DFT results

When YCd4PO4 [P4/mmm] is calculated with SevenNet-l3i5 (machine-learned potential), the elastic tensor component C44 is 20.34 GPa, the Poisson's ratio (Hill) is 0.356, the aggregate compressional wave velocity VP is 4.640 km/s, the polycrystalline shear wave velocity is 2.193 km/s and the Debye temperature derived from elastic moduli is 286.1 K.
We ran MACE-MPA-0 (machine-learned potential) on RuNiGeSi [P4mm] and found that its elastic tensor component C44 is 23.35 GPa, its Poisson's ratio (Hill) is 0.403, its aggregate compressional wave velocity VP is 5.253 km/s, its polycrystalline shear wave velocity is 2.120 km/s and its Debye temperature derived from elastic moduli is 306.7 K.
We ran MACE-MPA-0 (machine-learned potential) on In₃ScO₆ [No. 146] and found that its elastic tensor component C44 is 63.55 GPa, its Poisson's ratio (Hill) is 0.318, its aggregate compressional wave velocity VP is 6.239 km/s, its polycrystalline shear wave velocity is 3.224 km/s and its Debye temperature derived from elastic moduli is 457.9 K.
We ran GFN1-xTB (tight binding) on InGaAlP₃ [No. 156] and found that its elastic tensor component C44 is 28.72 GPa.
We ran GGA-PBEsol on GaSc₂InN₄ [No. 123] and found that its elastic tensor component C44 is 137.6 GPa.
When HfZr₂Si₃C₆ [No. 157] is calculated with MACE-MPA-0 (machine-learned potential), the elastic tensor component C44 is 27.96 GPa, the Poisson's ratio (Hill) is 0.386, the aggregate compressional wave velocity VP is 6.320 km/s, the polycrystalline shear wave velocity is 2.720 km/s and the Debye temperature derived from elastic moduli is 386.1 K.
When Al₂AsBi [No. 156] is calculated with r²SCAN, the elastic tensor component C44 is 25.73 GPa, the Poisson's ratio (Hill) is 0.262, the aggregate compressional wave velocity VP is 4.356 km/s, the polycrystalline shear wave velocity is 2.475 km/s and the Debye temperature derived from elastic moduli is 272.3 K.
Experimentally, ZrN (Fm-3m) has a C44 of 138 GPa (rock salt). We ran rVV10 on cubic ZrN and found that its elastic tensor component C44 is 113.5 GPa.